DFT results

Crystal, Case, Theory, Remark, Result
tetragonal (P42/nmc) ZrO₂:Ga with Ga at a cation-site fraction of 6.25% and compensating V_O at an O-site fraction of 1.56%, "clamped to the polar phase's (111) plane at -3% biaxial strain, in its own lowest orientation, one quasi-random Zr30Ga2O63 cell", PBEsol, "not checked against measurements; the tetragonal cell is distorted, and is tetragonal only on average", mean optical permittivity 5.40
clean (110) facet of Mo, "reaction Ru(EtCp)2 → Ru(EtCp)* + EtCp* (Ru(EtCp)2 = bis(ethylcyclopentadienyl)ruthenium) at a full inhibitor layer of acetic acid (bound by AcOH → C2H3O* + O* + ½ H2; 3.9 per nm²), 1.54 nm² cell", rev-vdW-DF2//r2SCAN+rVV10, "not checked against measurements; from a constrained structure, not a true saddle; the top may be a constrained point on the way into the layer", "transition-state energy (relative to the separated reactants) 1.81 eV; shift of the transition-state energy by the inhibitor (inhibited less uninhibited surface, each at its best site) 3.97 eV"
gas-phase dissociative electron attachment e⁻ + RhCp(C2Me2) → Rh(C2Me2) + Cp⁻, C2Me2: 2-butyne, B2GP-PLYP-D3(BJ)//ωB97X-D3(BJ), not checked against measurements, thermochemical threshold energy at 0 K 2.27 eV
clean (110) facet of W, "reaction [C4H12NSi]* + Mo(NtBu)2(NMe2)2 → NMe2* + [C4H12NSi]Mo(NtBu)2(NMe2)* (Mo(NtBu)2(NMe2)2 = bis(tert-butylimido)bis(dimethylamido)molybdenum) at a full inhibitor layer of bis(dimethylamino)dimethylsilane (bound by SiMe2(NMe2)2 → SiC4H12N* + C2H6N*; 1.3 per nm²), 1.48 nm² cell", rev-vdW-DF2//r2SCAN+rVV10, not checked against measurements; a higher saddle may lie on the way, transition-state energy (relative to the separated reactants) 2.88 eV; activation barrier (from the adsorbed state) 3.53 eV